DFT results

H₂O_ad → OH_ad + H_ad on Al-terminated γ-TiAl (110) / rev-vdW-DF2 / O-H bond length in the transition state (breaking bond): 1.29 Å / abs(ν_imag) at the TS, rigid slab: 1247 cm-1 / q_Bader(ads) at the TS: -0.76 e / ZPE difference between transition state and initial state: -0.18 eV
gas-phase reaction InF(OH)2 → InF(OH) + OH / r2SCAN-D4//PBE0-D3(BJ) (remark: not checked against measurements) / bond dissociation enthalpy at 298 K: 324.6 kJ mol⁻¹